When the gas-phase dissociation BH2(OSiMe3)⁺ → BH2 + OSiMe3⁺ (rearranged) is calculated with ωB97M-V//ωB97X-D3(BJ) (remark: not checked against measurements), the reaction energy for dissociation at 0 K is 2.99 eV.
When a free pair of neutral gallium and arsenic atoms (lowest electronic state found) is calculated with scalar-relativistic r2SCAN, the E(next) − E(lowest) for the electron configurations found at R = 0.45 Å is 0.38 eV, the E(next) − E(lowest) for the electron configurations found at R = 0.5 Å is 0.26 eV, the E(next) − E(lowest) for the electron configurations found at R = 0.6 Å is 0.80 eV, the E(next) − E(lowest) for the electron configurations found at R = 1.8 Å is 0.23 eV, the E(next) − E(lowest) for the electron configurations found at R = 2 Å is 0.44 eV and the E(next) − E(lowest) for the electron configurations found at R = 2.2 Å is 0.44 eV.
When an F atom (in CF2; bonded to C; one of 2 alike) of reacted CF3 (split into CF2 (on Ni) and F (on Al)) on bare NiAl(110) surface (coverage 1.08 per nm²) is calculated with PBEsol ΔSCF on r2SCAN+rVV10 geometries (remark: not checked against measurements; other products may be lower), the F 1s binding energy shift relative to F bonded to H in gas-phase HF (work function of the adsorbate-free surface added) is -2.58 eV.
We ran RPBE//r2SCAN+rVV10 on the reaction Hf* + 4 F* + 3 Ga(NMe2)3(g) → Hf vacancy + HfF(NMe2)3(g) + 3 GaF(NMe2)2(g) at a top Hf atom (originally bonded to 5 F and 1 O) on non-crystalline HfO$_2$ with 6.7 F atoms per square nanometre (1.19 nm² cell) (remark: r2SCAN+rVV10 missed its lab check on which materials etch; one patch of a glass that a learned potential made; the surface is metastable, as it has a lower form) and found that its ΔE$_{rxn}$ per atom removed (overall reaction) is 2.54 eV.
When Cl⁻ production by DEA to gas-phase SnCl$_4$ with SnCl$_3$ as the neutral fragment is calculated with ωB97M-V//ωB97X-D3(BJ) (remark: not checked against measurements), the thermodynamic energy threshold E$_{thr}$ at 0 K is -0.03 eV.
When the reaction CH3O* → CH3* + O* on Si-terminated ZrSi2(021) (axes c < a < b) is calculated with RPBE//rev-vdW-DF2 (remark: not checked against measurements), the ΔE$_{rxn}$ (species adsorbed separately) is -1.23 eV.
When the initial uptake of bis(cyclopentadienyl)ruthenium after the inhibitor 3-hexyne (100 Pa; a layer with a one-molecule gap in each cell wherever it stays) on clean Ru(0001) compared with amorphous SiO$_2$ with an OH density of 4.1 nm⁻² (precursor at 10 Pa) is calculated with transition-state theory on rev-vdW-DF2//r2SCAN+rVV10 (no better than guessing on published processes) (remark: this method missed its lab check on sticking probabilities; first steps on ideal surfaces, not a film's selectivity; one patch of a glass that a learned potential made; the slab has a lower form; this approach missed its lab check on selectivity; uptake on Ru(0001) is rough), the log10 of the ratio of the uptake rate on Ru(0001) to that on SiO$_2$ at 150 °C is 4.6, the log10 of the ratio of the uptake rate on Ru(0001) to that on SiO$_2$ at 250 °C is 2.8 and the log10 of the ratio of the uptake rate on Ru(0001) to that on SiO$_2$ at 350 °C is 1.6.
We ran HSE06 on r2SCAN+rVV10 geometries on a bilayer of GaSe-type In2SSe (S-In-In-Se from the bottom) on InSe in AbbA BccB stacking (sites lettered from the bottom, anions in capitals, strained to a common lattice) (remark: not checked against measurements) and found that its vacuum-aligned VBM (upper-side vacuum as zero, at 0.15 of the Γ-to-K path) is -6.152 eV, its wavefunction weight on layer 1 from the bottom at the valence band edge E$_v$ is 61 %, its wavefunction weight on layer 2 from the bottom at the valence band edge E$_v$ is 39 %, its conduction band minimum at Γ relative to the top vacuum level is -4.243 eV, its layer 1 contribution to the CBM (layers counted from the bottom) is 21 % and its layer 2 contribution to the CBM (layers counted from the bottom) is 79 %.
When the point defect As$_\text{O}$ in α-Al$_2$O$_3$ (charge +5, As relaxed off the site, like an interstitial beside a vacancy, no free-carrier scattering, averaged over directions) is calculated with HSE06 (partly with r2SCAN force constants) + T-matrix and Boltzmann transport (remark: the same calculation in r2SCAN missed its lab check on dopants that give free carriers; the defect's scattering is probably a little low; rough, as it's largely extrapolated to long waves; rough, as an atom is too loosely held to be harmonic), the lattice thermal conductivity (LTC) with 1 × 10^21 defects/cm^3 at room temperature is 6.66 W m-1 K-1.
When a defect-free freestanding 1H-WS$_2$ monolayer with one He atom on it is calculated with HSE06-D3(BJ) on r2SCAN+rVV10 geometries (remark: r2SCAN+rVV10 missed its lab check on the few such cases measured; partly strain, at r2SCAN+rVV10's lattice constant), the transition-state energy E$_{TS}$ for crossing the membrane, relative to the free gas is 5.97 eV, the permeation barrier height E(TS) − E(physisorbed) is 5.99 eV and the activation energy E$_a$ from the in-pore minimum to the highest point of the crossing path is 0.10 eV.
We ran ωB97M-V//ωB97X-D3(BJ) on gaseous Hdmamp (name: 1-dimethylamino-2-methyl-2-propanol) and found that its E(cation//cation) − E(cation//neutral) is -1.04 eV.
When MoO2Cl2 adsorbed on a full inhibitor layer of 3-hexyne (bound by hexyne → C6H9* + ½ H2; 3.2 per nm²) on bare ruthenium(0001) (1.57 nm² cell, gas at 10 Pa) is calculated with transition-state theory on r2SCAN+rVV10 (remark: not checked against measurements; with estimated vibrations), the lg θ$_{eq}$ for molecular adsorption at 400 °C, with no reactions considered is -8.2.